CHGNet 0.3.0 (machine-learned potential) gives AlB<sub>3</sub>Sb<sub>4</sub> (P-43m, cubic) (+2.25% [001]/[110] shear strain) a strain energy E<sub>s</sub> of 0.316 meV atom⁻¹ and a shearing stress (τ) of 0.188 GPa.
PET-OMat-S (machine-learned potential) predicts that the hafnium tungsten titanium oxide HfW<sub>2</sub>TiO<sub>8</sub> (Pm, monoclinic) (uniaxial strain ∥ [010]: -3%, transverse dimensions constant) (remark: doubtful: it relaxed to a cell whose proportions differ from the given one's by over 8%) has a strain energy E<sub>s</sub> of 13.63 meV atom⁻¹ and a uniaxial tensile stress (negative in compression) of -12.22 GPa.
SevenNet-l3i5 (machine-learned potential) gives a 2D form of VSeTe (+0.5% in-plane biaxial strain) a strain energy E<sub>s</sub> of 0.475 meV atom⁻¹ and an average in-plane stress σ<sub>2D</sub> (+ tensile, − compressive) of 0.434 N/m.
PBE+D3 predicts that a 2D form of Ge<sub>2</sub>CO<sub>2</sub> (+3% in-plane biaxial strain) has a strain energy E<sub>s</sub> of 18.39 meV atom⁻¹ and an average in-plane stress σ<sub>2D</sub> (+ tensile, − compressive) of 4.688 N/m.
CHGNet 0.3.0 (machine-learned potential) predicts that Sn<sub>4</sub>Ge<sub>3</sub>C (P-43m, cubic) (uniaxial strain ∥ [111]: +2.4%) has a strain energy E<sub>s</sub> of 0.743 meV atom⁻¹ and a uniaxial tensile stress (negative in compression) of 0.361 GPa.
GFN1-xTB (tight binding) gives InGa5N6 (Cm) (-1% biaxial strain in the (001) plane) a strain energy E<sub>s</sub> of 1.348 meV atom⁻¹ and a mean in-plane stress σ<sub>∥</sub> (positive = tensile) of -1.615 GPa.
PET-OMat-S+D3(BJ) (machine-learned potential) gives the barium titanium zirconium oxide Ba<sub>3</sub>Ti<sub>2</sub>ZrO<sub>9</sub> (Cmmm, orthorhombic) ((001) in-plane biaxial strain of -0.8%) a strain energy E<sub>s</sub> of 1.845 meV atom⁻¹ and a mean in-plane stress σ<sub>∥</sub> (positive = tensile) of -2.763 GPa.
DFT-PBEsol predicts that Na2PtH4 (I4/mmm) (+3% biaxial strain in the (100) plane) has a strain energy E<sub>s</sub> of 3.506 meV atom⁻¹ and a mean in-plane stress σ<sub>∥</sub> (positive = tensile) of 1.552 GPa.